We ran r2SCAN+rVV10 on a Pca2_1 ZrO2 (101) slab in vacuum (8 cation layers) (polarization axis c, +3% applied biaxial strain, 1 OH⁻ bound to the positively poled surface and as many H⁺ to the negatively poled one per 39 Å² cell) (remark: not checked against measurements; sensitive to the arrangement of H; the k-mesh can miss a band edge) and found that its electron affinity from the bulk CBM at the positive polar surface is 3.17 eV and its bulk-referenced electron affinity (negative polarization face) is 1.61 eV.

We ran one-shot HSE06 on r2SCAN+rVV10 orbitals and geometries on a Pca2_1 Hf0.5Zr0.5O2 (011) slab in vacuum (8 cation layers) (P_s along c, interleaved Hf and Zr atomic layers, each surface carrying 2 H2O and the positive one donating 1 H⁺ to the negative one, counts per 37 Å² cell) (remark: not checked against measurements; sensitive to the arrangement of H; the k-mesh can miss a band edge) and found that its electron affinity from the bulk CBM at the positive polar surface is 2.42 eV and its bulk-referenced electron affinity (negative polarization face) is 1.06 eV.

When a Pca2_1 HfO2 (110) slab in vacuum (8 cation layers) (c-axis polarization, 1 HF added to each side of the slab, in-plane cell area 36 Å²) is calculated with HSE06 on r2SCAN+rVV10 geometries (remark: not checked against measurements; sensitive to the arrangement of H; the k-mesh can miss a band edge), the electron affinity E_vac − E_C (bulk E_C, avg. of both faces) is 2.24 eV.